Computed values

InGaZnO4 (R3m) with W on 6.25% of the Ga sites (7.7×10²⁰ cm⁻³), crystal with Ga and Zn in separate layers, periodic array of neutral dopants, at the undoped r2SCAN lattice, site symmetry 3m, no spin-orbit coupling; DFT-r2SCAN (remark: the same calculation in HSE06 missed its lab check; another form is close in energy, and other methods may prefer it); rigid-band optical mass m*_opt along c of the undoped crystal at matched electron density: 0.395 m₀; free-carrier optical mass for light polarized perpendicular to c (rigid-band host, equal electron concentration): 0.389 m₀
heavily Bi-doped Si3Ge (P-4m2) with 1.04% substitution on the Si sublattice (3.8×10²⁰ cm⁻³), ordered (non-random) alloy, ordered array of neutral dopants, site adjacent to 2 Si and 2 Ge atoms, undoped-host r2SCAN cell, site point group C2v, SOC off; HSE06 on r2SCAN geometries (remark: this method missed its lab check; another form is close in energy, and other methods may prefer it); rigid-band optical mass m*_opt along c of the undoped crystal at matched electron density: 0.350 m₀; free-carrier optical mass for light polarized perpendicular to c (rigid-band host, equal electron concentration): 0.470 m₀
Zn2SnO4 (P4122) with Al replacing 6.25% of the Zn atoms, i.e. 1.5×10²¹ Al atoms per cm³, charge-neutral periodic doping, site bonded to 6 oxygen atoms, cell fixed to the undoped r2SCAN lattice, dopant site symmetry 2, no spin-orbit interaction; HSE06 on r2SCAN geometries (remark: this method missed its lab check); rigid-band optical mass m*_opt along c of the undoped crystal at matched electron density: 0.449 m₀; free-carrier optical mass for light polarized perpendicular to c (rigid-band host, equal electron concentration): 0.457 m₀
anatase TiO2 (I41/amd) with W on 6.25% of the Ti sites (1.8×10²¹ cm⁻³), periodic array of neutral dopants, at the undoped r2SCAN lattice, no spin-orbit coupling; LAK on r2SCAN geometries (remark: the same calculation in HSE06 missed its lab check); rigid-band optical mass m*_opt along c of the undoped crystal at matched electron density: 19.6 m₀; free-carrier optical mass for light polarized perpendicular to c (rigid-band host, equal electron concentration): 1.03 m₀
hexagonal 2H-MoTe2 (P63/mmc) with Te sites 1% occupied by As (2.6×10²⁰ dopants/cm³), layered crystal in bulk form, neutral dopant superlattice, r2SCAN+rVV10 cell parameters of the undoped host, SOC excluded; TASK on r2SCAN+rVV10 geometries (remark: the same calculation in HSE06 missed its lab check); Drude optical mass parallel to c for the rigid valence bands of the undoped host with the same number of holes: 1.67 m₀; m_opt,⊥c of the pristine host under rigid-band hole doping to the same carrier concentration: 0.932 m₀
heavily Mg-doped GaAlAs2 (P-4m2) with 6.25% substitution on the Ga sublattice (6.8×10²⁰ cm⁻³), ordered alloy phase, periodic dopants in the neutral charge state, undoped r2SCAN lattice vectors, spin-orbit effects omitted; DFT-r2SCAN (remark: the same calculation in HSE06 missed its lab check); Drude optical mass parallel to c for the rigid valence bands of the undoped host with the same number of holes: 0.482 m₀; m_opt,⊥c of the pristine host under rigid-band hole doping to the same carrier concentration: 0.485 m₀